| crystal | symmetry | method | result |
|---|---|---|---|
| ordered BaGe$_{1.5}$Si$_{0.5}$ | P$\bar{6}$m2 | r2SCAN+SOC | near-Fermi-level density of states (DOS, window half-width ≈ 0.2 eV) 0.493 states/eV per atom |
| ordered Ta$_{0.5}$Nb$_{0.5}$Ni$_2$Al$_3$ | I4/mmm | PBEsol | lowest Γ-point phonon frequency excluding acoustic modes (imaginary reported as negative) 113.2 cm⁻¹ |